HSE06 on r2SCAN geometries gives an O atom (bonded to 4 In; 3.50 Å from the defect) at an O vacancy (charge +2; the missing O was bonded to 3 In; nearest metals In at 2.3 Å, In at 2.4 Å, In at 2.4 Å, In at 3.2 Å and In at 3.5 Å) in amorphous In-Zn oxide (In:Zn = 5:1) (remark: such values missed their lab check; a learned potential made the glass) an oxygen-17 quadrupolar coupling C_Q of 2.95 MHz.
r2SCAN predicts that an O atom (of a hydroxyl; neighbours Zn at 1.92 Å (which has 3 O), Zn at 2.06 Å (4 O), Ga at 2.22 Å (6 O); H at 0.968 Å; 0.97 Å from the defect) at an O vacancy holding two H (charge +2; as one H on metal and a hydroxyl; the missing O was bonded to 1 In, 1 Ga and 2 Zn; nearest metals Zn at 1.9 Å, Zn at 2.0 Å, Ga at 2.2 Å, In at 2.4 Å and Ga at 3.5 Å) in amorphous In-Ga-Zn-O (In:Ga:Zn = 1:4:1) (remark: such values missed their lab check; a learned potential made the glass; the structure isn't a minimum in HSE06) has an oxygen-17 quadrupolar coupling C_Q of -6.64 MHz and a quadrupolar asymmetry parameter ηQ of 0.62.
r2SCAN gives an O atom (bonded to 3 In and 1 Zn at 2.01 to 2.27 Å) in amorphous In-Ga-Zn oxide (In:Ga:Zn = 2:1:3) (defect-free, quenched sample 6) (remark: such values missed their lab check; a learned potential made the glass) an oxygen-17 quadrupolar coupling C_Q of 2.61 MHz and a quadrupolar asymmetry parameter ηQ of 0.33.
LAK on r2SCAN geometries gives an O atom (bonded to 1 In and 3 Zn; 3.04 Å from the defect) at an O vacancy holding one H (charge -1; as H on metal; the missing O was bonded to 3 In and 1 Zn; nearest metals Zn at 1.7 Å, In at 1.9 Å, In at 2.7 Å, Zn at 3.1 Å and In at 3.2 Å) in amorphous In-Ga-Zn-O (In:Ga:Zn = 5:1:6) (remark: such values missed their lab check; a learned potential made the glass; metals trap two of the electrons, and in HSE06 such forms are almost never as stable as charge +1) an oxygen-17 quadrupolar coupling C_Q of -2.74 MHz.
LAK on r2SCAN geometries predicts that an O atom (bonded to 1 Ga and 2 Zn; 3.09 Å from the defect) at an O vacancy holding two H (charge +2; as one H on metal and a hydroxyl; the missing O was bonded to 4 Zn; nearest metals Zn at 1.9 Å, Zn at 2.0 Å, Zn at 2.4 Å, Zn at 2.7 Å and Zn at 3.5 Å) in amorphous Ga-Zn oxide (Ga:Zn = 1:5) (remark: such values missed their lab check; a learned potential made the glass) has an oxygen-17 quadrupolar coupling C_Q of 4.91 MHz.
r2SCAN predicts that an O atom (bonded to 3 Ga at 1.85 to 1.95 Å) in non-crystalline In-Ga oxide of metal composition In:Ga = 1:5 (no defects, quench #7) (remark: such values missed their lab check; a learned potential made the glass) has an oxygen-17 quadrupolar coupling C_Q of 6.57 MHz and a quadrupolar asymmetry parameter ηQ of 0.52.
LAK on r2SCAN geometries predicts that an O atom (bonded to 3 Ga; to 1 In and 2 Ga without the defect; 3.62 Å from the defect) at interstitial H (charge +1; as a hydroxyl; nearest metals Ga at 2.3 Å, Ga at 2.5 Å, Ga at 2.5 Å, Ga at 2.9 Å and Zn at 3.0 Å) in amorphous In-Ga-Zn-O (In:Ga:Zn = 2:3:1) (remark: such values missed their lab check; a learned potential made the glass; includes a lasting rearrangement of the glass) has an oxygen-17 quadrupolar coupling C_Q of 4.59 MHz.
LAK on r2SCAN geometries predicts that an O atom (bonded to 3 In and 1 Ga; 3.32 Å from the defect) at an O vacancy (charge 0; the missing O was bonded to 2 In, 1 Ga and 1 Zn; nearest metals In at 1.4 Å, Ga at 1.7 Å, In at 2.5 Å, Zn at 2.6 Å and In at 3.5 Å) in amorphous In-Ga-Zn oxide (In:Ga:Zn = 10:1:1) (remark: such values missed their lab check; a learned potential made the glass) has an oxygen-17 quadrupolar coupling C_Q of 3.01 MHz.
r2SCAN gives an O atom (bonded to 2 In and 2 Zn at 1.92 to 2.22 Å) in non-crystalline In-Zn oxide of metal composition In:Zn = 1:2 (no defects, quench #3) (remark: such values missed their lab check; a learned potential made the glass) an oxygen-17 quadrupolar coupling C_Q of -1.50 MHz and a quadrupolar asymmetry parameter ηQ of 0.11.
r2SCAN gives an O atom (bonded to 4 Zn; 2.15 Å from the defect) at an O vacancy (charge +2; the missing O was bonded to 1 Ga and 3 Zn; nearest metals Zn at 2.0 Å, Zn at 2.0 Å, Ga at 2.2 Å, Zn at 2.8 Å and Ga at 3.0 Å) in amorphous In-Ga-Zn-O (In:Ga:Zn = 1:3:6) (remark: such values missed their lab check; a learned potential made the glass; includes a lasting rearrangement of the glass) an oxygen-17 quadrupolar coupling C_Q of 2.19 MHz and a quadrupolar asymmetry parameter ηQ of 0.25.
r2SCAN predicts that an O atom (bonded to 2 In and 2 Ga at 1.90 to 2.30 Å) in non-crystalline In-Ga oxide of metal composition In:Ga = 2:1 (no defects, quench #5) (remark: such values missed their lab check; a learned potential made the glass; the sign means little, as η is near 1) has an oxygen-17 quadrupolar coupling C_Q of 1.97 MHz and a quadrupolar asymmetry parameter ηQ of 0.95.
r2SCAN predicts that an O atom (bonded to 3 In at 2.05 to 2.28 Å) in amorphous In-Ga-Zn-O (In:Ga:Zn = 3:1:1) (no defects, quench #5) (remark: such values missed their lab check; a learned potential made the glass) has an oxygen-17 quadrupolar coupling C_Q of 3.38 MHz and a quadrupolar asymmetry parameter ηQ of 0.81.